Calculated properties

[LDA] GaAl5As6 (C222): calculated largest energy gap near the Fermi level = 1.430 eV, calculated gap between the highest occupied and lowest unoccupied levels = 1.430 eV